Simulation summary

wurtzite AlN in P63mc, C on N's site, charge +1, spin 1, about C1 symmetry, nucleus: N with 4 Al at 1.87 to 1.90 Å, 3.05 Å from the atom with the most spin by DD-PBE0 on HSE06 geometries → isotropic hyperfine parameter A_iso of ¹⁴N 2.04 MHz, ¹⁴N anisotropic hyperfine constant b (A∥ = a + 2b) 1.72 MHz, ¹⁴N NQCC 0.36 MHz, atomic spin population (Voronoi partitioning) 0.059 electrons
beta-trisilicon tetranitride in P63/m, B on the Si site neighboring B on the Si site, charge -1, spin 1/2, about Cs symmetry, nucleus: N with 3 Si at 1.72 to 1.73 Å, 2.83 Å from the atom with the most spin, mean of 2 alike by r2SCAN on HSE06 geometries (remark: in a test radical the isotropic part was over 25% off the all-electron value) → isotropic hyperfine parameter A_iso of ¹⁴N 5.04 MHz, ¹⁴N anisotropic hyperfine constant b (A∥ = a + 2b) 3.51 MHz
wurtzite GaN in P63mc, Fe on Ga's site next to a vacancy of N, charge +2, spin 2, about Cs symmetry, nucleus: N with 3 Ga at 1.92 to 1.96 Å and 1 Fe at 1.93 Å, 1.93 Å from the atom with the most spin by r2SCAN on HSE06 geometries (remark: in a test radical the isotropic part was over 25% off the all-electron value) → isotropic hyperfine parameter A_iso of ¹⁴N 5.09 MHz, ¹⁴N anisotropic hyperfine constant b (A∥ = a + 2b) 0.83 MHz
sinoite (disilicon dinitride oxide), B on the Si site, charge 0, spin 1/2, about C1 symmetry, nucleus: N with 1 B at 1.56 Å and 2 Si at 1.72 Å, 2.6 Å from the atom with the most spin by r2SCAN on HSE06 geometries (remark: in a test radical the isotropic part was over 25% off the all-electron value) → isotropic hyperfine parameter A_iso of ¹⁴N 3.10 MHz, ¹⁴N anisotropic hyperfine constant b (A∥ = a + 2b) 3.90 MHz